* bismuth tellurochloride (P63mc): HSE06+SOC ratio of a-axis electrical conductivity to relaxation time at 600 K without doping 0.0024 ×10¹⁸ per Ω m s, ratio of a-axis electrical conductivity to relaxation time at 900 K without doping 0.051 ×10¹⁸ per Ω m s, ratio of c-axis electrical conductivity to relaxation time at 600 K without doping 0.00074 ×10¹⁸ per Ω m s, ratio of c-axis electrical conductivity to relaxation time at 900 K without doping 0.013 ×10¹⁸ per Ω m s
* HgMg3Te4 (P-43m), p-type conduction: HSE06+SOC thermoelectric power at 600 K and a carrier density of 1e+18 cm⁻³ 613 uV/K, thermoelectric power at 600 K and a carrier density of 1e+19 cm⁻³ 415 uV/K, thermoelectric power at 600 K and a carrier density of 1e+20 cm⁻³ 225 uV/K, thermoelectric power at 600 K and a carrier density of 1e+21 cm⁻³ 85 uV/K